Simulation summary

[optB88-vdW//r2SCAN+rVV10] amorphous HfO₂ with 6.7 OH/nm² after Ru(chd)(CO)₃ → Ru(chd)(CO)₂* + CO, reaction Ru(chd)(CO)2* + H2 → RuH(CO)2(chd·H)* (and then RuC8H10O2 leaves to the gas), A = 1.19 nm² per cell (remark: not checked against measurements; one patch of a glass that a learned potential made): reaction energy (from the separated reactants to the adsorbed products) = -0.23 eV, reaction energy (from the separated reactants to the separated products) = 0.93 eV, desorption energy of the gaseous product = 1.16 eV